Calculated properties

[optB88-vdW] ordered W₀.₅Mo₀.₅Te₂ (Cc): ΔE_f = -0.08 eV/atom
[PBE+D3(BJ)] InVTe2Se2 (P-6m2): ΔE_f = -0.20 eV/atom